{"compound": "HgAlSCl", "space_group": "#156", "system": "(11-20)-oriented surface, thickness t = 3.6 Å", "method": "r2SCAN", "surface energy σ [J/m²]": 0.19}